clean Si0.75Ge0.25(001)-(2×1) strained to Si (−1.0%), reaction Se (adatom) + Si (top layer) → Se (top layer) + Si (adatom) (an adatom's exchange into the top layer), in-plane supercell area 2.36 nm²
functional: rev-vdW-DF2//r²SCAN+rVV10
remark: not checked against measurements; a bare dimer is flat rather than buckled in some state; one random arrangement of the alloy
activation barrier (largest rise from a minimum to a saddle): 1.58 eV
reverse barrier (largest rise from a minimum to a saddle): 1.33 eV

interstitial B at the coincidence interface of Pnma NiSi(010) with two sheets of graphene, one solute atom per 1.13 nm², matched at 4:21 surface cells, rotated by 12.6°, graphene strained by 2.4% and 1%
functional: rev-vdW-DF2
remark: not checked against measurements; an idealized interface, with no sites tried inside the graphene
segregation energy from an interstitial site in bulk NiSi (negative if bound) (most stable site): -1.76 eV

Zn2SnO4 (P4122), with 25% of Sn replaced by Si (3.1 × 10^21 cm^-3), periodically doped with neutral impurities, r2SCAN cell parameters from before doping, excluding SOC
functional: HSE06 on r²SCAN geometries
remark: this method missed its lab check; other states lie between the host-like edges
theoretical change in the band gap on doping (between the host-like band edges): -0.011 eV

amorphous Ga-Zn oxide (Ga:Zn = 2:1), O atom (bonded to 1 Ga and 2 Zn; 2.81 Å from the defect) at interstitial H (charge -1; as H on metal; nearest metals Ga at 1.6 Å, Zn at 1.8 Å, Zn at 3.0 Å, Ga at 3.4 Å and Ga at 3.4 Å)
functional: HSE06 on r²SCAN geometries
remark: such values missed their lab check; a learned potential made the glass; usually not the lowest form at this charge
quadrupole coupling C_Q of ¹⁷O: 5.66 MHz

AlH(CH3)2* → AlH(CH3)* + CH3* on RuAl(100) with Al termination and a CO precoverage of 11.2 per nm², slab cell with a surface area of 1.07 nm²
functional: rev-vdW-DF2
remark: this method missed its lab check on clean surfaces' barriers; the layer rearranges into a higher form than its reference, and a lower one may exist; the barrier may be too low, as DFT didn't follow the whole path; it binds differently on the clean surface
energy of the transition state less that on the clean surface, both relative to the gas: 2.99 eV

rhombohedral Sb2Te3 in R-3m, K on Sb's site
functional: r²SCAN+rVV10
Bader charge of the K atom (defect charge -2): 0.73 e

aminated monoclinic HfO2(001), with 3.8 bridging NH2 and 3.8 bridging OH per nm², then modified (added HF: 0.9 per nm²), recoil ejection of Hf(NH3) from the surface, single trajectory, 19.27 eV kick to the whole Hf(NH3) group along the outward normal (5 Hf-O and 1 Hf-F surface bonds, Hf 2.72 Å below the topmost atom), 1.06 nm² cell at 0 K, fragment taken as the kicked atoms with the ligands they carried, less any lost on the way
functional: r²SCAN molecular dynamics
remark: may be off, as the trajectory didn't conserve energy well
greatest force pulling the departing fragment back: 6.74 eV/Å
rise of the departing fragment at the greatest force: 1.57 Å

amorphous oxide of In and Ga in the atomic ratio 1:5, O atom (bonded to 1 In and 3 Ga; to 1 In and 2 Ga without the defect; 3.19 Å from the defect) at interstitial H (charge -1; as a hydroxyl; nearest metals Ga at 2.4 Å, Ga at 2.7 Å, In at 2.7 Å, Ga at 2.8 Å and In at 3.2 Å)
functional: HSE06 on r²SCAN geometries
remark: such values missed their lab check; a learned potential made the glass; it may ionize in a larger cell; metals trap two of the electrons, and in HSE06 such forms are almost never as stable as charge +1
quadrupole coupling C_Q of ¹⁷O: 4.74 MHz